Calculated properties

| compound | symmetry | system | method | calculated band-gap energy [eV] |
|---|---|---|---|---|
| In2NAs(100) surface | Pmn2_1 | 7.8-Å-thick slab | HSE06 hybrid DFT | 1.46 |